{"formula": "La₂Cu₇Zn₂Al", "sg": "P2/m, #10", "xc": "r²SCAN", "intensity reflection coefficient at 450 nm [%]": 48, "intensity reflection coefficient at 550 nm [%]": 54, "intensity reflection coefficient at 633 nm [%]": 70, "intensity reflection coefficient at 650 nm [%]": 72}
{"formula": "Y₂Te₃", "sg": "Fddd, #70", "xc": "r2SCAN shifted to the HSE06 gap+SOC", "index of refraction along a at a wavelength of 589 nm": 3.85, "n (E ∥ b, λ = 589 nm)": 3.82, "refractive index n in the crystallographic c direction at λ = 589 nm": 3.83}
{"formula": "Tb₃Au₅Zn", "sg": "Cmcm, #63", "xc": "r²SCAN", "cell volume per atom [Å^3/atom]": 20.6}
{"formula": "WCoSi", "sg": "Pnma, #62", "xc": "r²SCAN", "cell volume per atom [Å^3/atom]": 12.4}
{"formula": "La₃HfN₄", "sg": "Pmn2₁, #31", "xc": "r²SCAN", "number of 2p electrons per nitrogen atom in filled states": 4.0, "occupied N 2p band centre relative to EF [eV]": -3.68}
{"formula": "Sr2MgIn12", "sg": "P4/nbm", "xc": "r²SCAN", "theoretical energy band gap [eV]": 0.00}
{"formula": "Sc₃GeC", "sg": "Pm3̄m, #221", "xc": "r²SCAN", "formation energy from the elements [eV/atom]": -0.85}
{"formula": "SrVN₂", "sg": "P2₁/c, #14", "xc": "r²SCAN", "conduction-band density-of-states effective mass [mₑ]": 1.6, "conduction-band effective DOS at 300 K [cm^-3]": 4.9e+19, "E_CB2 − E_CB1 [eV]": 0.33, "hole effective mass mh* [mₑ]": 3.6, "hole density-of-states effective mass [mₑ]": 9.7, "effective DOS Nv (T = 300 K) [cm^-3]": 7.5e+20}